DFT results

Crystal; Theory; Remark; Result
Bi diffusion in bulk Rh; r²SCAN; this method missed its lab check; activation enthalpy of diffusion, including any defect formation enthalpy 3.18 eV
B diffusion in bulk Cu; PBEsol; the same calculation in r2SCAN missed its lab check; activation enthalpy of diffusion, including any defect formation enthalpy 0.98 eV
Pt diffusion along the Σ11 [1-10] symmetric tilt boundary with a (113) boundary plane in fcc Ir; PBEsol; the same calculation in r2SCAN missed its lab check; "[1-10] diffusion activation energy, migration plus any defect formation 2.89 eV; [33-2] diffusion activation energy, migration plus any defect formation 4.08 eV; activation energy difference relative to bulk diffusion, along the easiest direction -1.64 eV; effective boundary activation energy with segregation, Qgb + E_seg, minus the bulk activation energy (lowest-Q direction) -1.82 eV"
Ta diffusion in bulk bcc Mo; r²SCAN; this method missed its lab check; activation enthalpy of diffusion, including any defect formation enthalpy 4.49 eV